Calculated properties

- hydroxylated bixbyite Y2O3(111) bearing 3.1 bridging OH groups per nm², reaction O-H* + O-Y(MeCp)2* → (O)2Y(MeCp)* + MeCpH (later ligand exchange; following O-H* + Y(MeCp)3 → O-Y(MeCp)2* + MeCpH; the grafted Y is bonded to one O and one OH of the surface), 1.94 nm² cell: r2SCAN+rVV10 TS bond length of the new H-C bond 1.23 Å, TS bond length of the scissile O-H bond 1.56 Å, Y-C distance at the transition state (a bond that the reaction breaks, shortest of 5) 2.87 Å, Y-C distance at the transition state (a bond that the reaction breaks, longest of 5) 3.02 Å, imaginary wavenumber of the transition state (lower limit) 433 cm⁻¹
- hydroxylated rutile SnO2(110) at terminal and bridging OH coverages of 4.7 and 4.7 per nm², reaction O-ZnMe* + H2O → O-Zn(OH)* + CH4 (co-reactant's ligand exchange; following O-H* + ZnMe2 → O-ZnMe* + CH4; the grafted Zn is bonded to one O and one OH of the surface), 1.29 nm² cell: r2SCAN+rVV10 (remark: sensitive to the slab's thickness) transition-state interatomic distance of the H–C bond made in the reaction 1.43 Å, transition-state interatomic distance of the Zn–O bond made in the reaction 2.09 Å, d(O–H) at the TS (bond cleaved) 1.25 Å, d(Zn–C) at the TS (bond cleaved) 2.12 Å, lower bound on ν‡ (imaginary mode, absolute value) 1363 cm⁻¹